Computed values

MACE-MPA-0 (machine-learned potential) run on C1 Ge1 Sn8 (space group R3m) finished: incompressibility = 42 GPa
PET-OMAD-S (machine-learned potential) run on C3 Ti2 W1 Zr3 (space group P3m1) finished: incompressibility = 140 GPa
GGA-PBEsol run on pyrite-type magnesium ditelluride finished: incompressibility = 43 GPa
GGA-PBEsol run on Al4 Sc1 V2 (space group I4/mmm) finished: incompressibility = 124 GPa
GGA-PBEsol run on Hf1 Sc1 Zr3 (space group Cm) finished: incompressibility = 89 GPa
GGA-PBEsol run on LaYIr4 (space group F-43m) finished: incompressibility = 205 GPa
MACE-MPA-0+D3(BJ) (machine-learned potential) run on Al1 As2 Ga4 Sb3 (space group Cm) finished: incompressibility = 59 GPa
PET-MAD-S 1.6 (machine-learned potential) run on RbAgInF6 (space group C2) finished: incompressibility = 26 GPa
SevenNet-l3i5 (machine-learned potential) run on Pb1 Si1 Sn2 (space group P-6m2) (remark: doubtful: it relaxed to a cell whose proportions differ from the given one's by over 8%) finished: incompressibility = 37 GPa
GGA-PBEsol run on MgHgZnCdTe4 (space group Cm) finished: incompressibility = 41 GPa
PET-OMAD-S (machine-learned potential) run on Ag1 Sn1 Sr1 (space group Imm2) finished: incompressibility = 46 GPa
GGA-PBEsol run on Cs3Ga3SbAs2H3 (space group R3) finished: incompressibility = 31 GPa
PET-MAD-S 1.6 (machine-learned potential) run on Br2 Cd1 Cs4 Hg1 (space group Amm2) finished: incompressibility = 8 GPa
PET-OMAD-S (machine-learned potential) run on Ge1 Os4 Si3 (space group R3) finished: incompressibility = 191 GPa
PET-OMat-S+D3(BJ) (machine-learned potential) run on I4 Mg1 V1 (space group R-3m) finished: incompressibility = 20 GPa
PET-OMAD-S (machine-learned potential) run on SrPdCuGe2 (space group I-4m2) finished: incompressibility = 80 GPa
GGA-PBEsol run on Hg5 Mg2 S7 (space group R3m) finished: incompressibility = 59 GPa
PET-MAD-S 1.6 (machine-learned potential) run on S5 Sn2 (space group C2/m) finished: incompressibility = 15 GPa
GGA-PBEsol run on Sr2Pb (space group Fm-3m) finished: incompressibility = 25 GPa
PET-MAD-S 1.6 (machine-learned potential) run on Al1 As1 Ga1 Sb1 (space group P3m1) finished: incompressibility = 58 GPa
r2SCAN meta-GGA run on Cu1 Mn1 P2 Sr1 (space group I-4m2) (remark: not the ground state; doubtful) finished: incompressibility = 66 GPa
GFN1-xTB (tight binding) run on Al4PAs2Sb (space group I-4) finished: incompressibility = 70 GPa
MACE-MPA-0 (machine-learned potential) run on Cd3 Hg1 Se6 Zn2 (space group P1) finished: incompressibility = 44 GPa
GGA-PBEsol run on Ta4NbMo2 (space group Cmmm) finished: incompressibility = 216 GPa
SevenNet-0 (machine-learned potential) run on Al1 Y3 Zn2 (space group P4/mmm) finished: incompressibility = 61 GPa
optB88-vdW run on Pb3 Sn1 Te4 (space group Pm-3m) finished: incompressibility = 37 GPa
GGA-PBEsol run on Ac2 La1 Na3 Te6 (space group C2/m) finished: incompressibility = 27 GPa
GGA-PBEsol run on S1 Se3 Sr4 (space group Pmmm) finished: incompressibility = 47 GPa
PET-OMat-S (machine-learned potential) run on Al1 As1 La1 P1 (space group Cm) finished: incompressibility = 56 GPa
r2SCAN meta-GGA run on WMoRh2 (space group P4/mmm) finished: incompressibility = 303 GPa
GGA-PBEsol run on Al2 Ba1 Mg1 Zn2 (space group P-3m1) finished: incompressibility = 50 GPa
PET-OMAD-S (machine-learned potential) run on N4 V1 W3 (space group Amm2) finished: incompressibility = 352 GPa